First-principles data

crystal & system & theory & remark & mean ICOHP of the intact back bonds to N, O before the modification (surface Si bonded to 1 F of the added atoms) [eV] & mean ICOHP of the intact back bonds to N, O after the modification (surface Si bonded to 1 F of the added atoms) [eV] \\
\hline
a-Si2N2O surface with 1.7 NH2, 3.4 OH and 3.4 NH per nm², after 6.8 HF per nm² have adsorbed & 1.18 nm² cell & r²SCAN+rVV10 & a rebuilt layer, which a real surface needn't reach; from a provisional projection; one patch of a glass that a learned potential made; the starting surface has a lower form & -8.34 & -8.80 \\